Simulation summary

PBEsol (partly with r2SCAN force constants) + T-matrix and Boltzmann transport predicts that Pt incorporated on the Al sublattice in alpha-aluminum(III) oxide (R-3c, rhombohedral) (1E20 defects/cm3 of charge -3, Pt relaxes away from the ideal site, phonon scattering by carriers not included) (remark: the same calculation in r2SCAN missed its lab check on dopants that give free carriers; the defect's scattering is probably a little low) has a mean phonon-defect scattering rate from the force-constant change alone (2 THz) of 9.3 ns⁻¹, a mean phonon-defect scattering rate from the force-constant change alone (3 THz) of 74 ns⁻¹, a mean phonon-defect scattering rate from the force-constant change alone (4 THz) of 260 ns⁻¹, a mean phonon-defect scattering rate from the force-constant change alone (6 THz) of 370 ns⁻¹, a mean phonon-defect scattering rate from the force-constant change alone (8 THz) of 280 ns⁻¹ and a mean phonon-defect scattering rate from the force-constant change alone (12 THz) of 290 ns⁻¹. HSE06 gives a complex of In incorporated on the Hf sublattice and H in an interstitial position in monoclinic hafnium(IV) oxide (P2_1/c, monoclinic) (charge -1, spin 1/2, about C1 symmetry, nucleus: Hf with 7 O at 2.04 to 2.24 Å, 3.54 Å from the atom with the most spin) (remark: hardly checked against measurements for such a metal; this charge is never the stable one; the orbital term is left out, and may be large; the isotropic part lacks core polarization) an isotropic ¹⁷⁷Hf hyperfine coupling a of 12.9 MHz and an axial ¹⁷⁷Hf hyperfine coupling b (A∥ = a + 2b) of -0.38 MHz. r2SCAN predicts that the recoil ejection of SiH from the surface of Si0.5Ge0.5(100)-(2×1), with one H on each dimer atom, then modified (added O: 3.3 per nm²) (kick along the outward normal to the group SiH as a whole, which has 1 Si-Ge and 2 Si-O bonds to the surface and whose Si lies 1.36 Å below the highest atom, 1.22 nm² cell at 0 K) (remark: Bader's method divides the host's own bonds unreliably) has a Bader charge of the kicked Si (before the kick) of 2.39 e and a mean Bader charge of the Ge bonded to it (before the kick) of 0.06 e. PBEsol gives the band of the symmetric Si-C stretch of CH3 bonded to Si (mixed with the symmetric Si-O stretch of O bonded to two Si; motion of the slab's own bonds; one mode per cell) at the reacting site after the step O-H* + SiMe3Cl → O-SiMe2Cl* + CH4 on α-cristobalite SiO2(101) slab bearing 4.9 single silanols (≡Si-OH) per square nanometer of surface (cell area 1.6 nm²) (remark: the product may have lower forms) a mean length of the stretching bonds of 1.846 Å. harmonic transition-state theory on optB88-vdW//rev-vdW-DF2 predicts that the reaction Ir(EtCp)(cod)* → Ir(cod)* + (EtCp)* on Ir(211) precovered with 5.5 H per nm² (1.82 nm² cell, cod: 1,5-cyclooctadiene) (remark: the same calculation in rev-vdW-DF2 missed its lab check on clean surfaces' barriers; the barrier may be far too high, as the path may not begin at the reactant's lowest pose; any barrier to entering the layer is left out; DFT didn't follow the whole path; may be too fast, as any rise to the separated fragments isn't counted) has a log10 of the reaction probability per collision from the gas (300 °C, if the layer doesn't block it) of -0.5. RPBE gives Nb at the (21-31) twin boundary in hcp Ru (one solute atom per 0.93 nm²) (remark: only its sign in r2SCAN was checked against measurements) a Rice-Wang change in the work of separation per solute atom (negative if embrittling) (solute at its most stable site on either fracture surface) of 0.00 eV. TASK gives a regular O atom (as a self-trapping site) near the interface of SiO2 on the polar faces of 4H-SiC (1.0 Å into the amorphous SiO2 from interface 1, the Si face (0001) of 4H-SiC against SiO2, site bonded to 2 Si) (remark: one site in one model; shallow levels aren't counted) a stable charge across the gap of 4H-SiC of 0.00 e. B3LYP-D4/C-PCM gives the intermediate in the aqueous cleavage of the Ga-O bond of GaCl2(H2O)-OGa(OH)2(H2O) (a cluster model of Ga2O3) by H2O2 (keeping its O-O bond) (3 further explicit waters, etchant at 1 mol/L, a path on which the metal first binds the new group; at this point: with the bond whole and a new group other than water on the metal) a Ga-O distance (bond to the leaving group) of 1.887 Å. r2SCAN-D4//ωB97X-D3(BJ) (ωB97X-V for some structures) predicts that an intermediate in the gas-phase formation of CoI(CO)3 and Al(CH2CHCH2)I2 from Co(CH2CHCH2)(CO)3 and AlI3 via ligand exchange (on the singlet surface, new bonds made with the old ones still present) (remark: not checked against measurements) has an enthalpy at 298 K relative to the separated reactants of -21.4 kJ/mol. HSE06 ΔSCF on r2SCAN+rVV10 geometries gives a C atom (in C8H25N4Ti; bonded to 3 H and N; one of 8 alike) of reacted Ti(NMe2)4 (turned into C8H25N4Ti (with H from the slab, on O)) on β-Si3N4(0001) (6.0 OH/nm², 6.0 NH/nm²) (adsorbed at a surface density of 0.67 × 10¹⁴ per cm²) (remark: its lab check passed, but had no case like this; the surface is metastable, as it has a lower form; other products may be lower) a core-level C 1s binding energy (from the vacuum level of the adsorbate-free surface, calibrated to one measured line) of 290.78 eV. PBEsol on HSE06 geometries gives an O vacancy (charge 0; 2.5 Å into the amorphous SiO2 from the interface at the Ga face (0001) of GaN; nearest its centre are Si at 1.4 Å, Si at 1.4 Å and O at 2.1 Å) in a stack of SiO2 on the polar faces of GaN (remark: atoms' shifts narrowly missed their lab check; one small model of the interface) an initial-state Ga 2p binding-energy shift caused by the defect (one atom 3.7 Å from the defect's centre) of -0.12 eV, an initial-state Ga 2p binding-energy shift caused by the defect (one atom 3.8 Å from the defect's centre) of -0.13 eV, an initial-state O 1s binding-energy shift caused by the defect (one atom 3.8 Å from the defect's centre) of -0.02 eV, an initial-state Ga 2p binding-energy shift caused by the defect (one atom 3.9 Å from the defect's centre) of 0.25 eV and an initial-state Si 2p binding-energy shift caused by the defect (one atom 4.0 Å from the defect's centre) of 0.05 eV. rev-vdW-DF2 gives AlH3(N(CH3)3) adsorbed on Al-terminated Al3Ti(110) precovered with 10.0 Cl per nm² (1.4 nm² cell) (remark: this method missed its lab check on clean surfaces; the surface itself rearranges; an adsorbed state may be short-lived; it may split as it lands; the layer has a lower arrangement that the search missed; may include a further rebuilding of the surface) an adsorption energy (negative if bound) of -1.40 eV and a change in adsorption energy from the clean surface (positive if weaker) of 0.06 eV. r2SCAN + harmonic transition-state theory predicts that a (Al2Ga)≡N• dangling bond near the SiO2/polar Al0.25Ga0.75N interfaces (0.8 Å into the Al0.25Ga0.75N from interface 2, the N face, (000-1), of Al0.25Ga0.75N against SiO2, total charge 0, reaction: N-H + H′2 → N-H′ + HH′) (remark: one path at one site in one model; only H's modes are counted; no tunnelling; not checked against measurements) has a kinetic isotope effect on the forward rate, hydrogen over deuterium (at 125 °C) of 3.3, a kinetic isotope effect on the forward rate, hydrogen over deuterium (at 400 °C) of 2.6, a kinetic isotope effect on the reverse rate, hydrogen over deuterium (at 125 °C) of 3.3 and a kinetic isotope effect on the reverse rate, hydrogen over deuterium (at 400 °C) of 2.6. HSE06 gives Mn incorporated on the Ga sublattice in zinc-blende gallium monoarsenide (F-43m, cubic) (charge 0, spin 2, about C3v symmetry, nucleus: As with 4 Ga at 2.45 to 2.46 Å, 6.2 Å from the atom with the most spin, mean of 3 alike) (remark: the isotropic part lacks core polarization; in a test radical the isotropic part was over 25% off the all-electron value) an isotropic ⁷⁵As hyperfine coupling a of 3.21 MHz and an axial ⁷⁵As hyperfine coupling b (A∥ = a + 2b) of -2.59 MHz. rev-vdW-DF2 predicts that a monolayer of MoSe2 atop a polar In2S3 monolayer isostructural with α-In2Se3 (2×2/√3×√3 interface, twist θ = 30°, polar sheet strained to commensurability, its P away from MoSe2, contact on its CN = 6 side) (remark: not checked against measurements; rough, as the gap is nearly or fully closed) has an electrostatic potential step (vacuum above minus below) of -1.185 V. r2SCAN gives Ti-doped InGaZnO4 (R3m, 4% of Zn sites, 4.9×10²⁰ cm⁻³) (crystalline, separate Ga and Zn layers, periodic dopants (q = 0), cell fixed to the undoped r2SCAN lattice) (remark: not checked against measurements) a mean linear lattice strain if the cell were freed of 0.170 %, a lattice strain along c if the cell were freed of 0.216 %, a lattice strain perpendicular to c if the cell were freed of 0.147 %, a linear lattice strain per dopant density of 3.47 Å³ and a calculated change in the band gap from the dopants' lattice strain alone of -0.021 eV. r2SCAN+rVV10 gives a gain peak (mostly the O-H stretch of hydrogen-bonded OH bonded to Ga and In) in the infrared difference spectrum (after less before, reacting groups only, field normal to the surface, 20 cm-1 line width) of the step O-H* + O-MoO2Cl* → (O)2MoO2* + HCl (earlier: MoO2Cl2 binds at O-H and loses Cl as HCl) on amorphous InGaZnO4 with 6.9 OH per nm² (1.2 nm² cell) (remark: such values missed their lab check in r2SCAN+rVV10; one small patch, and a learned potential made the glass; the product may have lower forms) a harmonic wavenumber of 3470 cm-1. r2SCAN gives an O atom (bonded to 2 Ga and 1 Zn at 1.87 to 1.94 Å) in amorphous gallium-zinc oxide (2:1 Ga:Zn) (no defects, quench #4) (remark: such values missed their lab check; a learned potential made the glass) a quadrupole coupling C_Q of ¹⁷O of 5.31 MHz and a field-gradient asymmetry η of 0.26. rev-vdW-DF2 predicts that the reaction Al(CH3O)* → Al* + CH3O* on Al-terminated D023-ZrAl3(110) (remark: this method missed its lab check; the barrier may be far too high, as the top wasn't joined to the reactant; no saddle, as the path falls straight to the products) has an energy of the proposed path's top above the adsorbed reactant of 0.26 eV. HSE06 on r2SCAN geometries gives P-site Si at the 30° Al-core Shockley partial in aluminum monophosphide (F-43m, cubic) (Burgers vector 1/6⟨112⟩, line along ⟨110⟩, glide plane (111), core structure: glide set, with its core atoms paired along the line, one defect per 15.5 Å of line) (remark: not checked against measurements; includes the potential of a charged line, which depends on the cell) a transition level above the bulk valence band (+1/-1, at the core) of 1.64 eV. BEEF-vdW on rev-vdW-DF2 geometries predicts that an ordered monolayer of the carboxylic acid C12H25NO2 (R-COOH → RCOO* + ½ H2, R = 11-aminoundecyl) on Rh(111) (clean surface) (remark: this kind of calculation missed its lab check) has a packing density with the lowest energy per molecule (out of 4.02, 4.6 and 5.36) of 5.36 molecules/nm². r2SCAN gives an O atom (bonded to 3 In and 1 Zn; 3.42 Å from the defect) at an O vacancy (charge +2; the missing O was bonded to 3 In; nearest metals In at 2.1 Å, In at 2.5 Å, In at 2.8 Å, Zn at 3.0 Å and Zn at 3.3 Å) in amorphous indium-zinc oxide (2:1 In:Zn) (remark: such values missed their lab check; a learned potential made the glass; includes a lasting rearrangement of the glass; the sign means little, as η is near 1) a quadrupole coupling C_Q of ¹⁷O of 3.23 MHz and a field-gradient asymmetry η of 0.94. PBEsol (partly with r2SCAN force constants) + T-matrix and Boltzmann transport predicts that Mg incorporated on the C sublattice in beta-carborundum (neutral, off-site Mg, vacancy–interstitial-like, defect concentration 1×10²⁰ cm⁻³) (remark: the same calculation in r2SCAN missed its lab check; may not be converged in the phonon mesh; from a small supercell, whose images affect the defect strongly) has a lattice thermal conductivity at 300 K (free paths limited by boundaries to 20 nm) of 23.7 W/(m K), a lattice thermal conductivity at 300 K (free paths limited by boundaries to 100 nm) of 42.9 W/(m K) and a lattice thermal conductivity at 300 K (free paths limited by boundaries to 1000 nm) of 64.2 W/(m K). r2SCAN+rVV10 predicts that a free-standing (101) film of 6 cation layers cut from anatase (I41/amd) TiO2 (2×1 cell, bare, doped with 1 Zn for Ti and 1 O vacancy per 39 Å² cell, dopants in the outermost cation layer) (remark: not checked against measurements) has a solution energy (taking up wurtzite ZnO and giving off rutile TiO2) of 0.732 eV per Zn and a change on doping in the vacuum-level step (face near the dopants minus far face) of -0.16 eV. ωB97M-V/SMD//B3LYP-D4 predicts that the aqueous cleavage of the Si-H bond of SiH(SiH3)F-H (a cluster model of silicon) by water (3 further explicit waters, in pure water, associative path) (remark: this method missed its lab check) has an electronic energy of the reactant complex relative to the separated reactants of -26.3 kJ/mol, an electronic energy of the first transition state relative to the separated reactants (Si-O forms and 2 H transfers) of 19.3 kJ/mol, an electronic energy of the intermediate relative to the separated reactants (adduct) of 18.9 kJ/mol, an electronic energy of the second transition state relative to the separated reactants (Si-H breaks and H transfer) of 40.8 kJ/mol and an electronic energy of the product complex relative to the separated reactants of -84.2 kJ/mol. harmonic transition-state theory on RPBE//rev-vdW-DF2 gives the reaction AlH3(N(CH3)3)* → AlH3* + N(CH3)3* on Al-terminated Al3Ta(110) precovered with 7.2 Cl per nm² (surface cell area 1.4 nm²) (remark: the layer has a lower arrangement that the search missed; the surface itself rearranges; may include a further rebuilding of the surface; may be too fast, as any rise to the separated fragments isn't counted; further bonds break past the saddle) a log10 of the reaction probability per collision from the gas (300 °C, if the layer doesn't block it) of -10.2. LAK on r2SCAN geometries predicts that an O atom (bonded to 1 Ga and 2 Zn; 2.93 Å from the defect) at an O vacancy with one H 3.9 Å away (charge -1; as H on metal; the missing O was bonded to 4 Zn; the metals nearest to the vacant site are Zn at 1.6 Å, Zn at 1.8 Å, Zn at 1.9 Å, Zn at 2.1 Å and Zn at 2.9 Å) in amorphous gallium-zinc oxide (1:2 Ga:Zn) (remark: such values missed their lab check; a learned potential made the glass; it may ionize in a larger cell; metals trap two of the electrons, and in HSE06 such forms are almost never as stable as charge +1) has a quadrupole coupling C_Q of ¹⁷O of 5.13 MHz. r2SCAN gives an O atom (bonded to 2 In and 2 Zn; 2.94 Å from the defect) at interstitial H (charge +1; as a hydroxyl; nearest metals Zn at 2.4 Å, Zn at 2.5 Å, Zn at 2.5 Å, In at 2.6 Å and Zn at 2.6 Å) in amorphous indium-zinc oxide (1:2 In:Zn) (remark: not checked against measurements; a learned potential made the glass; without the cell's charged background, about 0.2 eV higher per unit of positive charge; with the core hole its sign may differ) an initial-state O 1s binding-energy shift (relative to its element's mean in the defect-free film) of -0.09 eV and an initial-state O 1s binding-energy shift (relative to the same atom without the defect) of 0.21 eV. HSE06 predicts that (V_O + H) near the interface of amorphous SiO2 with overlying monoclinic HfO2(001) (0.2 Å from interface 1 in m-HfO2) (remark: one site in one model) has a net spin moment (charge state -1) of 0.00 μB, a length of the H atom's shortest bond, to Hf (charge state -1) of 1.926 Å and an intrinsic atomic orbital (IAO) charge of the H atom (charge state -1) of -0.30 e. rev-vdW-DF2//r2SCAN+rVV10 gives the ligand transfer F* + BCl3 → Cl* + BFCl2, which hands Cl to a top Al atom (originally bonded to 5 F) on (11-20) facet of α-AlF3 (1.39 nm² surface cell) (remark: not checked against measurements) an adsorption energy before reaction (negative if bound) of -1.04 eV, a reaction energy (from the separated reactants to the separated products) of -0.27 eV, a reaction energy (from the separated reactants to the adsorbed products, before desorption) of -0.75 eV and a desorption energy of the gaseous product of 0.47 eV. harmonic transition-state theory on optB88-vdW//rev-vdW-DF2 predicts that SiH2I2* → SiH2I* + I* on Si-terminated tetragonal WSi2(112) with 14.5 preadsorbed Si atoms/nm² (surface cell area 1.24 nm²) (remark: the same calculation in rev-vdW-DF2 missed its lab check on clean surfaces' barriers; the surface itself rearranges; the layer rearranges into a lower form than its reference; an adsorbed state may be short-lived; the barrier may be far too high, as the path may not begin at the reactant's lowest pose; the search may have missed a lower arrangement of the layer) has a log10 of the forward rate constant in s⁻¹ (200 °C) of 8.2, a log10 of the forward rate constant in s⁻¹ (300 °C) of 8.9 and a log10 of the forward rate constant in s⁻¹ (400 °C) of 9.4. HSE06 on r2SCAN geometries gives a Zn atom (bonded to 4 O; 3.94 Å from the defect) at an O vacancy (charge +2; the missing O was bonded to 1 In and 3 Zn; nearest metals In at 1.9 Å, Zn at 2.2 Å, Zn at 2.6 Å, Zn at 3.0 Å and Zn at 3.3 Å) in amorphous In-Zn oxide (In:Zn = 1:1) (remark: such values missed their lab check; a learned potential made the glass; includes a lasting rearrangement of the glass; the sign means little, as η is near 1) a quadrupole coupling C_Q of ⁶⁷Zn of -18.0 MHz.